Ru2GeSi(110) (Fm-3m), t_film = 4.2 Å; r2SCAN; mean distance to the nearest neighbour 2.462 Å; distance between the film's outermost nuclei 2.352 Å; shortest distance between two atoms 2.421 Å
calcium gold gallium germanide (CaAu2GaGe) (P4/nmm), (100) slab, t_film = 8.6 Å; r2SCAN; mean distance to the nearest neighbour 2.668 Å; distance between the film's outermost nuclei 7.475 Å; shortest distance between two atoms 2.520 Å
cesium thallium zinc antimonide (CsTlZn2Sb2) (P-3m1), (11-20) slab, t_film = 6.8 Å; HSE06; mean distance to the nearest neighbour 2.886 Å; distance between the film's outermost nuclei 5.623 Å; shortest distance between two atoms 2.511 Å
potassium zinc phosphide (KZnP), film, in (11-20) orientation,, ≈8 Å thick, K → Rb substitution at the outermost K sites; PBEsol; mean distance to the nearest neighbour 2.552 Å; height between the outermost atoms 7.107 Å; distance from a replaced site to the nearest atom of the rest of the film 3.347 Å
AcOBr (actinium oxybromide) (P4/nmm), (101) slab, t_film = 11.1 Å; HSE06; mean distance to the nearest neighbour 2.680 Å; distance between the film's outermost nuclei 10.03 Å; shortest distance between two atoms 2.280 Å
TaMo3S4Se4 (Pm), two-dimensional crystal, thickness of 2 layers; r²SCAN+D3(BJ); mean distance to the nearest neighbour 2.447 Å; height between the outermost atoms 9.770 Å; mean spacing of the layers 6.295 Å
ScTeI (P3m1), sheet, 4 layers; r²SCAN+D3(BJ); mean distance to the nearest neighbour 2.896 Å; height between the outermost atoms 23.99 Å; mean spacing of the layers 6.854 Å
CsHg2InSe4 (I222), (010) surface, 12.6 Å film; HSE06; mean distance to the nearest neighbour 2.642 Å; distance between the film's outermost nuclei 11.63 Å; shortest distance between two atoms 2.451 Å
Sc2SbBi(010) (Pbcm), t_film = 10.8 Å; r2SCAN; mean distance to the nearest neighbour 2.927 Å; distance between the film's outermost nuclei 9.608 Å; shortest distance between two atoms 2.888 Å
scandium palladium oxide (Sc3PdO), film, in (100) orientation,, approximately 9 Å thick, indexed in the ordered unit cell, with In on the outermost Sc sites; PBEsol; mean distance to the nearest neighbour 2.314 Å; height between the outermost atoms 8.461 Å; distance from a replaced site to the nearest atom of the rest of the film 2.702 Å
rubidium silver cobalt chloride (Rb2AgCoCl6) (P-3m1), (10-10) slab, t_film = 17.8 Å; HSE06; mean distance to the nearest neighbour 2.528 Å; distance between the film's outermost nuclei 15.94 Å; shortest distance between two atoms 2.266 Å
LuSeO3F(010) (P21/m), t_film = 10.3 Å; HSE06; mean distance to the nearest neighbour 1.848 Å; distance between the film's outermost nuclei 9.348 Å; shortest distance between two atoms 1.651 Å
NbMo6 intermetallic (R-3), (10-10) slab, t_film = 3.4 Å; r2SCAN; mean distance to the nearest neighbour 2.452 Å; distance between the film's outermost nuclei 2.333 Å; shortest distance between two atoms 2.375 Å
HfCo6Zn5, (010) film, about 12 Å thick ({110} on the underlying cubic axes), with Hg for the outermost Zn; PBEsol; mean distance to the nearest neighbour 2.463 Å; height between the outermost atoms 12.37 Å; distance from a replaced site to the nearest atom of the rest of the film 2.660 Å
Bi2O2Se (C2/c), (100) surface, 16.5 Å film; HSE06; mean distance to the nearest neighbour 2.287 Å; distance between the film's outermost nuclei 14.95 Å; shortest distance between two atoms 2.094 Å
MgPt2Ni (I4/mmm), (100) surface, 3.9 Å film; r2SCAN; mean distance to the nearest neighbour 2.518 Å; distance between the film's outermost nuclei 2.751 Å; shortest distance between two atoms 2.475 Å